Ca in Al18Ga18N36; VASP (PBE); trap energy measured from the top of the valence band 0.5633 eV; log₁₀ of the hole capture coefficient C<sub>p</sub> -6.94 cm³/s; temperature of the DLTS peak 277 K; radiative electron capture coefficient 0.453 10⁻¹³ cm³/s
mercury in Ga<sub>17</sub>In<sub>19</sub>N<sub>36</sub> of thickness 4 nm; VASP (HSE06 on PBE+U geometries); trap energy measured from the top of the valence band 0.7387 eV; log10 of the trap-assisted (SRH) recombination lifetime -7.66 s